Computed values

SiO2 (space group P6222)
functional: MACE-MPA-0 (machine-learned potential)
energy difference ΔE with respect to the C2/c phase: 9.93 meV/atom